Calculated properties

compound & symmetry & functional & near-Fermi-level density of states (DOS, window half-width ≈ 0.4 eV) [states/eV per atom] \\
\hline
hafnium titanium niobium nitride HfTi$_2$NbN$_4$ & #99 & r2SCAN+SOC & 0.402 \\